Formula & Symmetry & Method & Remark & Formation energy [eV/atom] \\
\hline
Y3AuAl3Si2 & P-62m & LDA & - & -0.78 \\
Li2SnO3 & C2/c & LDA & - & -2.08 \\
CuAlTe$_{2}$ & P-4m2 & HSE06 & doubtful: it includes the strain energy of another functional's geometry & -0.50 \\
HgIn$_{4}$Sb$_{4}$S & R3m & HSE06 & - & -0.23 \\
ordered Pb$_{2}$CdSe$_{0.5}$S$_{1.5}$Te & Cm & AM05 & doubtful: it includes the strain energy of another functional's geometry & -0.41 \\
HfS6TiZr & No. 8 & r2SCAN+rVV10 & - & -1.77 \\
NbMnFeSn & F-43m & PBEsol & - & -0.14 \\
Sr$_{2}$HgO$_{3}$ & R-3m & SCAN+rVV10 & - & -2.28 \\
ordered Mg$_{0.5}$Cd$_{0.5}$Se$_{0.5}$S$_{0.5}$ & P1 & r2SCAN+D3(BJ) & doubtful: it includes the strain energy of another functional's geometry & -1.14 \\
Pd7Ga & Fm-3m & r2SCAN & - & -0.25 \\
K2NaSc3Se6 & No. 8 & vdW-DF3-opt2 & doubtful: it includes the strain energy of another functional's geometry & -1.68 \\
B2NP & Pmn21 & PBEsol & - & -0.40 \\
PdSnSeS$_{2}$ & C2/m & rVV10 & - & -0.38 \\
Hg2SnSiAs4 & I-4 & SevenNet-0 (machine-learned potential) & - & 0.00 \\
Zr$_{2}$GeC & R-3m & r2SCAN & - & -0.88 \\
In4AlAs5 & I-4 & SCAN & doubtful: it includes the strain energy of another functional's geometry & -0.39 \\